First-principles data

- BN (space group F-43m), S on N's site next to a vacancy of N, charge +1, spin 1/2, about Cs symmetry, nucleus: B with 2 N at 1.55 Å, 1 S at 1.87 Å and 1 B at 2.00 Å, 2.66 Å from the atom with the most spin: HSE06 (remark: a lower, rearranged state exists; in a test radical the isotropic part was over 25% off the all-electron value) principal ¹¹B hyperfine value (smallest in size) 117 MHz, principal ¹¹B hyperfine value (middle in size) 117 MHz, principal ¹¹B hyperfine value (largest in size) 150 MHz, core-polarization part of the isotropic ¹¹B hyperfine coupling -6.76 MHz